Compound & Space group & Case & Functional & Remark & Result \\
\hline
Sc3As2Bi & P63/mmc & on the lattice of Sc3P2Bi & DFT-HSE06 & - & calculated band gap 0.0 eV \\
Sr2Mn4GaSi3 & Amm2 & - & DFT-HSE06 & doubtful: it includes the strain energy of another functional's geometry & formation energy 0.0 eV/atom \\
LiBSe₂ & I4̄2d, #122 & - & MS0 & - & onset of strong absorption (10 per μm) 4.460 eV; reflectance at 589 nm 18.34 %; refractive index at 589 nm 2.498; extinction coefficient at 589 nm 0.000; refractive index at 193 nm 3.032; extinction coefficient at 193 nm 2.117 \\
NbGeC₂ & P3m1, #156 & +1% biaxial strain in the (0001) plane & DFT-r2SCAN & - & strain normal to the (0001) plane -0.576 % \\
Ba₃Al₂In₄ & C2/m, #12 & at 3 GPa & DFT-HSE06 & - & calculated band gap 0.0 eV \\
BaLaFeSnO₆ & Pc, #7 & - & DFT-PBEsol & not the ground state & lowest optical phonon at the zone centre (negative if imaginary) 67.25 cm⁻¹ \\
Fe₃Ni₅ & R3̄m, #166 & -1.6% biaxial strain in the (0001) plane & DFT-PBEsol & - & lattice constant a 2.428 Å; lattice constant c 48.96 Å; density 9.186 g/cm³; mean distance to the nearest neighbour 2.428 Å; shortest distance from Ni to its first shell of neighbours 2.428 Å; longest distance from Ni to its first shell of neighbours 2.488 Å \\
IrRu₅ & Cmmm, #65 & - & DFT-PBEsol & - & density of states within about 0.2 eV of the Fermi level 0.995 states/eV per atom \\